{"formula": "SrBaZr2O6", "sg": "Amm2", "xc": "r2SCAN", "electron effective mass [m_e]": 0.52}
{"formula": "α-cesium fluorosulfinate", "sg": "Pnma", "case": "biaxial ε_∥ = -3%, (001) plane", "xc": "WC", "electron effective mass [m_e]": 3.30}
{"formula": "ordered AlSb0.2As0.8", "sg": "R3m", "xc": "PBEsol+D3(BJ)", "electron effective mass [m_e]": 0.31}
{"formula": "Sc2Ga2AlN5 (scandium gallium aluminum nitride)", "sg": "C2/m", "case": "lattice fixed to that of Sc2In2AlN5", "xc": "mBJ", "electron effective mass [m_e]": 0.68}
{"formula": "LiSbHf2O6", "sg": "I-42m", "case": "at p = 2 GPa", "xc": "PBEsol", "electron effective mass [m_e]": 0.47}
{"formula": "Pb2ZrSnO6 (lead zirconium tin oxide)", "sg": "Amm2", "case": "biaxial ε_∥ = +2%, (001) plane", "xc": "PBE", "electron effective mass [m_e]": 0.34}
{"formula": "Bi2Te2Se", "case": "sheet, under an in-plane biaxial strain of -0.75%", "xc": "r2SCAN", "electron effective mass [m_e]": 0.11}
{"formula": "PbAl2ZrO6 (lead aluminum zirconium oxide)", "sg": "R32", "xc": "rev-vdW-DF2", "electron effective mass [m_e]": 1.96}